DFT results

| compound | symmetry | system | theory | result | observed |
|---|---|---|---|---|---|
| Li5TeI3 | No. 164 | - | r²SCAN+rVV10 | volume per atom 28.7 Å^3/atom | - |
| PbHg2Cl8 | No. 12 | - | HSE06+D3 | volume per atom 27.6 Å^3/atom | - |
| Ag(100)\|MgO\|NiO\|ZnO at −1.5% strain | - | - | PBE+U | Φ 3.51 eV; ordering energy E_ord 79.2 meV; film stress × thickness -7.79 N/m; work of separation 0.325 J/m2 | - |
| α-Zn3(BO3)(PO4) | - | - | r²SCAN | mass per unit volume 4.42 g/cm³; formation energy with respect to competing phases 2 meV per atom; crystal binding energy relative to isolated atoms 4.91 eV/atom | density = 4.442 g/cm³ (monoclinic, calculated from X-ray cell) |
| GaAlS3 | P-3m1 | (0001) surface | HSE06, with the vacuum from r²SCAN+rVV10 | IP (HSE06, most stable facet) 7.97 eV; HSE06 electron affinity 5.16 eV | - |
| Th2Ni | I4/mcm | (101) surface, no spin | PBE | γ_surf 1.20 J/m2 | - |
| PtSbS | No. 198 | (100)-oriented surface | r²SCAN+rVV10 | VBM depth below vacuum 5.05 eV | - |
| Sr8Mn8O21 | P2/m | - | r²SCANh | maximum local magnetic moment 3.13 Bohr magnetons; saturation magnetization 0.00 T; lowest energy among non-FM spin configurations, referenced to FM -61 meV per magnetic atom | - |
| Sm2CuAuPb2 | No. 156 | - | PBEsol | volume per atom 23.7 Å^3/atom | - |
| BaAcTl2 | No. 225 | (110)-oriented surface | r²SCAN+rVV10 | vacuum work function 2.99 eV | - |
| Th2N2S | P-3m1 | - | r²SCAN+rVV10 | magnetic moment 0.00 μB/atom | - |
| Si: silicon with 1 Sb added and 3 Si removed, in charge state +1, structure 75b9d1 | - | - | PBEsol | energy referenced to the starting point 0.54 eV | - |
| Os(0001)-supported Os3Pd overlayer (applied strain −2%, 75 °C, 10000 Pa) | - | - | PBE | minimum site-exchange energy with the second layer 1.09 eV; O + H barrier height 1.66 eV; activation barrier for OH + H 0.91 eV; cleaning time (log10 of the value in seconds) 9.83 | - |
| GaAs, doped with 10^18.5 cm⁻³ Be, grown at 850 °C with anion share 0.5 | - | - | HSE (33% exact exchange) defect and phase energies with PBEsol corrections in mass action | log10 dopant solubility [cm^-3] 20.06; dopant chemical potential relative to saturation -0.712 eV | - |
| 3R-YCuO2 | - | (01-12)-oriented surface | r²SCAN+rVV10 | γ_surf 0.95 J/m2 | - |
| Sc2Zr3Pt3 | P63/mcm | - | r²SCAN | E_form -0.97 eV/atom | - |